DFT results

Calculations on Ga2 Sc1 Sn1 (P4/mmm, tetragonal) with r2SCAN yield a density of states at the Fermi energy including spin-orbit interaction of 0.46 per eV per atom.